DFT results

bare (10-10)-oriented AlN surface, ordered monolayer of the carboxylic acid C13H26O2 (R-COOH → RCOO* + H*, R = dodecyl, H* on a surface anion), coverage 2.59 molecules nm⁻², 2 per surface cell by r²SCAN+rVV10 on rev-vdW-DF2 geometries (remark: not checked against measurements) -> reaction energy per molecule (from the uncoated surface and the gas, negative if favourable) -5.63 eV
α-cristobalite SiO2(101) with 4.9 single silanols per nm², band of the Si-O stretch of OH bonded to Hf and Si (one mode per cell) at the reacting site after the step O-H* + HfI4 → O-HfI3* + HI, 1.6 nm² cell by r²SCAN+rVV10 (remark: the product may have lower forms) -> mean length of the stretching bonds 1.679 Å, Cartesian force constant between the bond's two atoms (along the bond) 18.0 eV/Å²
amorphous In-Ga mixed oxide with a molar In-to-Ga ratio of 2:1, Ga atom (bonded to 5 O; 2.93 Å from the defect) at interstitial H (charge +1; as a hydroxyl; nearest metals In at 2.4 Å, In at 2.4 Å, In at 2.7 Å, Ga at 2.7 Å and Ga at 2.9 Å) by DFT (r2SCAN) (remark: not checked against measurements; a learned potential made the glass; without the cell's charged background, about 0.2 eV higher per unit of positive charge; with the core hole its sign may differ) -> initial-state Ga 1s binding-energy shift (relative to its element's mean in the defect-free film) 0.04 eV, initial-state Ga 1s binding-energy shift (relative to the same atom without the defect) 0.11 eV
the reaction Rh(C2H4)2(acac)* + O* → Rh(C2H4)2* + CH3C(O)2CHC(CH3)O* on Rh(111) precovered with 7.6 O per nm², 1.57 nm² cell, acac: acetylacetonate by RPBE//rev-vdW-DF2 (remark: the layer has a lower arrangement that the search missed; the barrier may be too high, as the path starts above the reactants' lowest state; the layer rearranges into a higher form than its reference, and a lower one may exist; the search may have missed a lower arrangement of the layer; the barrier may be too low, as DFT didn't follow the whole path; DFT didn't follow the whole path) -> activation barrier from the separately adsorbed reactants 2.87 eV
V_O–F complex near the a-HfO2/a-Al2O3 interface, d_int = 5.0 Å (in a-Al2O3, from interface #1) by DFT (r2SCAN) (remark: one site in one model; includes a wider rearrangement of the stack; a lower state of another sort isn't counted; an unsure charge correction; a lower structure may be missing; not checked against measurements) -> passivation reaction energy (negative if exothermic) exchanging atoms with F2 molecules (Fermi level at mid-gap of amorphous HfO2) -5.49 eV, passivation reaction energy (negative if exothermic) from HF, releasing 1/2 H2 (Fermi level at mid-gap of amorphous HfO2) -2.67 eV
octafluorocyclobutane adsorbed on bare Ta(110), undissociated, 0.81 molecules/nm² by r²SCAN+rVV10 -> deformation energy of the surface 0.00 eV, deformation energy of the adsorbate 0.01 eV, interaction energy of the deformed adsorbate and surface -0.37 eV, nonlocal dispersion term of the adsorption energy -0.31 eV
NH3-aided aqueous reaction of water with the SiGe model cluster GeH(OH)2-SiH3 that breaks the Ge–Si bond, 3 additional explicit water molecules, 1 M etchant, associative mechanism by ωB97M-V/SMD//B3LYP-D4 (remark: this method missed its lab check) -> electronic energy of the product complex relative to the separated reactants -58.7 kJ/mol
an N dangling bond (backed by two Si and one Ga) with added F near the interface of Si3N4 on the polar faces of GaN, 1.3 Å into the amorphous Si3N4 from interface 1, the Ga face, (0001), of GaN against Si3N4 by hybrid DFT (HSE06) (remark: one site in one model; the glass itself may hold the carrier; a lower structure may be missing; the passivant also bonds to other atoms; the passivant doesn't stay bonded at the defect; the defect moves or rebonds away from this site; this method missed its lab check) -> transition level above valence band of GaN (0/-1) 0.56 eV